DFT results

Al3 Co1 Lu2 (P6₃/mmc, No. 194), (10-11) facet, top layer half a layer of Lu, then Lu and 2 Al | r2SCAN meta-GGA | work function Φ: 3.05 eV